Co4N in Pm-3m, at 16 GPa by DFT-r2SCAN => n at 589 nm 2.488, n at 193 nm 1.461
Zr2AuIn3 in R-3m, No. 166 by SOGGA11 (remark: doubtful) => n at 589 nm 3.421